(010) surface of θ (C2/m) Al2O3, Δμ(H2O) = -1.0 eV vs. the isolated molecule at 0 K, lowest surface-energy termination found by r2SCAN+rVV10 (remark: this method missed its lab check) => specific surface energy 1.14 J/m^2
(100) surface of rock salt (Fm-3m) GaN, Δμ(H2O) = -1.5 eV vs. the isolated molecule at 0 K, lowest surface-energy termination found by r2SCAN+rVV10 (remark: this method missed its lab check) => specific surface energy 0.17 J/m^2